LiMnPO4 [I-4]
functional: r2SCAN0
calculated band gap E_g: 6.03 eV

InTlZn4Sr2 [R-3m, no. 166]
functional: PBE+D3
mean atomic volume: 23.3 Å^3/atom

VMn4RbO7 [Cmc21, no. 36]
functional: PBE+U
maximum spin magnetic moment on a single atom: 4.510 μB

Co2MoTiSi2 [Pmn21, no. 31]
functional: DFT (PBE)
N(E) within ~0.4 eV of E_F: 0.661 states/eV per atom

Y4AlN5 [R-3m]
functional: optB88-vdW
calculated E_g (direct): 0.970 eV

FeCuP [P-62m, no. 189], under an applied pressure of 4 GPa
functional: DFT (PBE)
volumetric strain: -2.545 %

Ti6GaBSb [P-6], +1% uniaxial strain along [0001], other dimensions held
functional: DFT (PBE)
N(E) within ~0.2 eV of E_F: 0.692 states/eV per atom
strain energy: 0.481 meV per atom
uniaxial stress (tension positive): 1.939 GPa

ZrCu [Cm, no. 8], biaxial ε_∥ = -1%, (100) plane
functional: EAM (force field)
remark: doubtful: it relaxed to a cell whose proportions differ from the given one's by over 8%
strain energy: 1.672 meV per atom
mean in-plane stress (negative in compression): -1.444 GPa

V3HgYO8 [Cmc21, no. 36]
functional: PBE+U
magnetic moment: 0.00 μB per atom

ordered Mg0.5Zn0.5O [R-3m, no. 166], biaxial ε_∥ = -1.6%, (0001) plane
functional: DFT (PBE)
mean atomic volume: 9.7 Å^3/atom

manganese selenide (MnSe) [I-4m2, no. 119], in the MnS lattice
functional: DFT (PBEsol)
calculated band gap E_g: 0.21 eV
experiment: unstrained MnSe (NaCl type, Fm-3m): band gap = 2.5 eV

Hg4SSeTe2 [P-42m, no. 111]
functional: DFT-LDA
softest optical mode frequency at q = 0 (negative if unstable): 21.39 cm-1